| Crystal | Symmetry | System | Method | Remark | Result |
|---|---|---|---|---|---|
| ZrHfO4 | Pc, No. 7 | Rh dopant on a Hf site (Rh(Hf)), spin state with total moment 1 μB for defect charge -2 and 0 μB for defect charge -3, metastable form of the defect at charge -2 | DD-r2SCAN | such barriers missed their lab check, and real ones can be far lower | classical capture barrier from the configuration-coordinate curves (electron capture at charge -2) 0.23 eV; Marcus capture barrier (electron capture at charge -2) 0.21 eV |
| bixbyite In2O3 | Ia-3, No. 206 | vacancy-N pair (V(O)–N(O)), spin state with total moment 1 μB for defect charge +2 and 0 μB for defect charge +1, metastable form of the defect at charge +2 | DD-r2SCAN | one charge is never the lowest (negative U); such barriers missed their lab check, and real ones can be far lower | classical capture barrier from the configuration-coordinate curves (electron capture at charge +2) 0.16 eV; Marcus capture barrier (electron capture at charge +2) 0.21 eV |
| monoclinic HfO2 | - | vacancy-Mg pair (V(O)–Mg(Hf)), at the O site with 3 Hf neighbors (average distance 2.08 Å), spin moment 1 μB in the +1 charge state and 0 μB in the 0 charge state | HISS | one charge is never the lowest (negative U); such barriers missed their lab check, and real ones can be far lower | classical capture barrier from the configuration-coordinate curves (electron capture at charge +1) 2.27 eV; Marcus capture barrier (electron capture at charge +1) 2.17 eV |
| 4H-SiC | P63mc | Cl on C's site next to a vacancy of Si, on the hexagonal site of Si and the quasi-cubic site of C, net spin 1 μB at charge +2 and 2 μB at charge +1 | HSE06 | the spin is unsure; may be a broken-symmetry spin state; such barriers missed their lab check, and real ones can be far lower | classical capture barrier from the configuration-coordinate curves (hole capture at charge +1) 0.29 eV; Marcus capture barrier (hole capture at charge +1) 0.29 eV |